Computed values

ScHfN2 (P4/mmm, tetragonal) by GAM => formation enthalpy -1.21 eV per atom
Heusler TiPd2In by optB88-vdW => formation enthalpy -0.57 eV per atom
CaAlNbIr2 (I-4m2, tetragonal) by LDA (remark: doubtful: it includes the strain energy of another functional's geometry) => formation enthalpy -0.58 eV per atom
ordered Cd0.5Zn0.5S (I-42d, tetragonal) by PET-OMAD-S (machine-learned potential) => formation enthalpy -0.73 eV per atom
Ti4InN2S (P-6m2, hexagonal) by HSE06 (remark: doubtful: it includes the strain energy of another functional's geometry) => formation enthalpy -1.43 eV per atom
Mg6PtIn2 (P-62m, hexagonal) by PBEsol => formation enthalpy -0.32 eV per atom
SrIrNiZn (R3m) by PBEsol => formation enthalpy -0.19 eV per atom
Li6YLuBi4 (C2/m) by BLYP => formation enthalpy -0.68 eV per atom
TiMoCo6 (P4/mmm, tetragonal) by PET-OMat-S (machine-learned potential) => formation enthalpy -0.16 eV per atom
Ni2SnGe3 (Pn-3m) by HSE06 => formation enthalpy -0.12 eV per atom
VAu (Pmma, orthorhombic) by RPA@r²SCAN (remark: doubtful: it includes the strain energy of another functional's geometry) => formation enthalpy -0.01 eV per atom
BaReF6 (R-3) by HSE06 => formation enthalpy -3.00 eV per atom
BeZn3S4 (P-4m2, tetragonal) by r²SCAN => formation enthalpy -1.03 eV per atom
Y2SSeH2 (P-3m1, trigonal) by MACE-MPA-0+D3(BJ) (machine-learned potential) => formation enthalpy -1.64 eV per atom
Ta2VSiC4 (P3m1, trigonal) by OFR2 => formation enthalpy -0.02 eV per atom
HgGe2Sn2Te5 (Imm2) by PBEsol => formation enthalpy -0.15 eV per atom
Ta2WN3 (R32, rhombohedral) by vdW-DF2 => formation enthalpy -0.92 eV per atom
MgSn5 (P-6m2, hexagonal) by r²SCAN+rVV10 => formation enthalpy 0.11 eV per atom
Pb2Hg4STe5 (P3m1, trigonal) by SOGGA => formation enthalpy -0.08 eV per atom
Cs2Na3LiAs2 (Pm, monoclinic) by PBEsol => formation enthalpy -0.40 eV per atom
Ba3BeN2S (P4/mmm, tetragonal) by LAK => formation enthalpy -1.15 eV per atom
IrPtAl2 (P4/mmm, tetragonal) by LAK => formation enthalpy -1.00 eV per atom
Na2Hg2TeSe (C2/m, monoclinic) by r²SCAN => formation enthalpy -0.64 eV per atom
ScTiO (P4/nmm, tetragonal) by HSE06 => formation enthalpy -1.99 eV per atom
RbAuH2 (R-3m, rhombohedral) by r²SCAN+D3(BJ) => formation enthalpy -0.25 eV per atom
HfZr2GeO8 (P2/m, monoclinic) by N12 => formation enthalpy -2.95 eV per atom
Sc3Tl2InTe6 (C2/m, monoclinic) by PBEsol => formation enthalpy -0.88 eV per atom
SnRuGe (F-43m, cubic) by AM05 => formation enthalpy -0.01 eV per atom
PtZnAg2 (P-6m2, hexagonal) by SOGGA => formation enthalpy -0.05 eV per atom
Ti4TaCo3 (P4/mmm, tetragonal) by PBEsol => formation enthalpy -0.30 eV per atom
Rb3NaCuI5 (Imm2) by HSE06 => formation enthalpy -1.34 eV per atom
sodium aurate (Cmcm, orthorhombic) by RPA@r²SCAN => formation enthalpy -0.81 eV per atom